DFT results

r2SCAN+rVV10 gives the band of the symmetric C-H stretch of CH3 bonded to C (3 modes per cell) at the reacting site after the step Hf(NEtMe)4 → Hf(NEtMe)3* + NEtMe* on bare (0001) facet of β-phase Si3N4 (1.5 nm² supercell) (remark: such values missed their lab check in r2SCAN+rVV10; the product may have lower forms) a harmonic wavenumber (intensity-weighted mean) of 3014 cm-1, an anharmonic wavenumber (Morse estimate) of 2886 cm-1 and a harmonic wavenumber with D in place of H of 2164 cm-1.